Simulation summary

At the r2SCAN on HSE06 geometries level, the boron-carbon pair (B_Si–C_N) in β-Si₃N₄ (charge -1, spin 1/2, on the N site with 3 Si at a mean 1.73 Å, about Cs symmetry, nucleus: N with 3 Si at 1.73 to 1.74 Å, 2.86 Å from the atom with the most spin, mean of 2 alike) shows an e²Qq/h (¹⁴N) of -2.04 MHz and a spin density integrated over the atom's Voronoi cell of 0.054 electrons.